We ran r²SCAN+rVV10 on a (1 0 -2)-oriented surface of Bi3SbS6 (space group P2_1/m) and found that its VBM depth below vacuum is 5.47 eV.
We ran r²SCAN+U on a (1 1 0)-oriented surface of inverse spinel Fe2NiO4 (space group Imma) and found that its VBM depth below vacuum is 5.60 eV.
When a (2 1 0)-oriented surface of SnTi2CaO6 (space group Pmn2_1) is calculated with r2SCAN, the VBM depth below vacuum is 5.90 eV.
When a (1 0 -2)-oriented surface of LaGeS3 (space group P2_1/c) is calculated with r2SCAN, the VBM depth below vacuum is 5.48 eV.
When a (0 1 0)-oriented surface of CdLaCsTe3 (space group Cmcm) is calculated with r²SCAN+rVV10, the VBM depth below vacuum is 3.35 eV.
When a (0 1 0)-oriented surface of SnPtS (space group Pca2_1) is calculated with r2SCAN, the VBM depth below vacuum is 5.75 eV.
When a (1 1 0)-oriented surface of chalcopyrite AlAgTe2 is calculated with r²SCAN+rVV10, the VBM depth below vacuum is 5.63 eV.
When a (10-12)-oriented surface of CrPrTeO6 (space group P-31c) is calculated with r²SCAN+U (remark: 4f levels left out), the VBM depth below vacuum is 5.09 eV.
We ran r2SCAN on a (1 0 0)-oriented surface of Al2CaO4 (space group Fd-3m) and found that its VBM depth below vacuum is 5.42 eV.
We ran r²SCAN+rVV10 on the (0001) surface of KZnAs (space group P-6m2) and found that its VBM depth below vacuum is 1.04 eV.
When a (1 1 0)-oriented surface of SnCa3F2 (space group Cmcm) is calculated with r2SCAN, the VBM depth below vacuum is 2.80 eV.
When the (001) surface of Rb2S5 (space group P212121) is calculated with r²SCAN+rVV10, the VBM depth below vacuum is 4.69 eV.